Simulation summary

DFT-r2SCAN predicts that Sr2HfTiO6 [P4/mmm] (-1% axial strain in the [100] direction) has a m_h* (harmonic average over directions) of 1.242 m_e, a strain energy of 1.200 meV/atom and a uniaxial stress (+ tensile, − compressive) of -2.795 GPa.
DFT (LDA) gives Li4PCl [R-3m] (ε_biax = +1% in the (0001) plane) a m_h* (harmonic average over directions) of 0.452 m_e, a strain energy of 0.908 meV/atom and an average in-plane stress (σ_xx + σ_yy)/2 (tensile > 0) of 0.833 GPa.
revPBE+D3(BJ) predicts that Li4NH [I41/a] (-2% biaxial strain in the (100) plane) has a m_h* (harmonic average over directions) of 2.292 m_e.
GFN1-xTB (tight binding) predicts that WMo3S8 [Imm2] (-1% biaxial strain in the (010) plane) (remark: doubtful: it relaxed to a cell whose proportions differ from the given one's by over 8%) has a m_h* (harmonic average over directions) of 1.015 m_e, a strain energy of 2.223 meV/atom and an average in-plane stress (σ_xx + σ_yy)/2 (tensile > 0) of -2.071 GPa.
LAK gives MgZnCl4 [P-4m2] (+2% uniaxial strain along [110]) a m_h* (harmonic average over directions) of 1.796 m_e.
WC gives InAlS3 [R-3] a m_h* (harmonic average over directions) of 0.677 m_e.
DFT-PBEsol predicts that Ga3AlN4 [Cm] has a m_h* (harmonic average over directions) of 0.490 m_e.
DFT-PBE predicts that CdMgZn2Se4 [P-42m] (+2.4% biaxial strain in the (110) plane, other dimensions held) has a m_h* (harmonic average over directions) of 0.259 m_e, a strain energy of 9.888 meV/atom and an average in-plane stress (σ_xx + σ_yy)/2 (tensile > 0) of 2.570 GPa.
LAK predicts that ScInGaN3 [Cm] (remark: doubtful) has a m_h* (harmonic average over directions) of 0.611 m_e.
TPSS predicts that Ag2PbGeTe4 [Ama2] (-2.4% biaxial strain in the (001) plane, other dimensions held) has a m_h* (harmonic average over directions) of 0.221 m_e, a strain energy of 6.729 meV/atom and an average in-plane stress (σ_xx + σ_yy)/2 (tensile > 0) of -1.438 GPa.
DFT-PBE predicts that α-Ga4GeO8 has a m_h* (harmonic average over directions) of 3.210 m_e.
DFT-PBEsol predicts that BaSrHfZrO6 [Pmmm] (+1% axial strain in the [001] direction) (remark: doubtful) has a m_h* (harmonic average over directions) of 1.239 m_e.
DFT (LDA) gives Ga2SeS [P-6m2] a m_h* (harmonic average over directions) of 0.270 m_e.
TPSS gives GaAlO3 [R3m] (ε_biax = +1% in the (0001) plane) a m_h* (harmonic average over directions) of 0.734 m_e, a strain energy of 2.732 meV/atom and an average in-plane stress (σ_xx + σ_yy)/2 (tensile > 0) of 4.841 GPa.
DFT-r2SCAN predicts that Na2CoSnO4 [C2/m] (+2% biaxial strain in (001), no Poisson relaxation) (remark: doubtful) has a m_h* (harmonic average over directions) of 7.460 m_e.
GFN1-xTB (tight binding) predicts that HfTi3O8 [Immm] (+1.5% strain along [010], no Poisson relaxation) has a m_h* (harmonic average over directions) of 0.808 m_e, a strain energy of 1.825 meV/atom and a uniaxial stress (+ tensile, − compressive) of 3.944 GPa.
DFT-PBE predicts that YLuTa2O8 [C2] (ε_biax = -1.2% in the (001) plane) has a m_h* (harmonic average over directions) of 1.831 m_e, a strain energy of 2.862 meV/atom and an average in-plane stress (σ_xx + σ_yy)/2 (tensile > 0) of -2.884 GPa.
PBE+D3(BJ) gives CdSnO2 [P21/m] a m_h* (harmonic average over directions) of 0.878 m_e.
PW91 predicts that wurtzite MgO [P63mc] has a m_h* (harmonic average over directions) of 1.032 m_e.
mBJ gives InGa2AlO6 [R3] a m_h* (harmonic average over directions) of 2.157 m_e.
DFT-PBE predicts that AlBN2 [P-4m2] (+1% biaxial strain in the (100) plane) (remark: doubtful) has a m_h* (harmonic average over directions) of 0.724 m_e.
DFT-PBEsol gives Y3Si6N11 [P4bm] (-2.25% biaxial strain in the (110) plane, other dimensions held) a m_h* (harmonic average over directions) of 1.461 m_e, a strain energy of 14.31 meV/atom and an average in-plane stress (σ_xx + σ_yy)/2 (tensile > 0) of -8.588 GPa.
DFT-PBE gives MgTiO3 [Pm-3m] (remark: doubtful) a m_h* (harmonic average over directions) of 1.438 m_e.
DFT-r2SCAN gives SrAl2HfO6 [P4/mmm] (remark: doubtful) a m_h* (harmonic average over directions) of 0.855 m_e.